First-principles data

We ran r²SCAN on Ti on Si's site near the interface of SiO2 on Si0.75Ge0.25(001) strained to Si (interface 1, depth 1.3 Å into a-SiO₂, 4 oxygen neighbors) (remark: one site in one model; shallow levels aren't counted) and found that its charge state with the lowest formation energy at every Fermi level in the Si₀.₇₅Ge₀.₂₅ gap is 0.00 e.